Task: estimate the HSE06 result for interstitial Si in cubic Sc2O3 (Ia-3).
Answer: nearest-neighbour distance d_NN of Si (neighbour: O), charge +1 1.70 Å

Task: estimate the HSE06 result for Si on Ba's site in rhombohedral BaTiO3 (R3m).
Answer: nearest-neighbour distance d_NN of Si (neighbour: O), charge +2 1.64 Å, off-centre displacement of the Si atom at charge +2 1.35 Å, nearest-neighbour distance d_NN of Si (neighbour: O), charge 0 1.80 Å, off-centre displacement of the Si atom at charge 0 1.03 Å, nearest-neighbour distance d_NN of Si (neighbour: O), charge -1 1.79 Å and off-centre displacement of the Si atom at charge -1 1.04 Å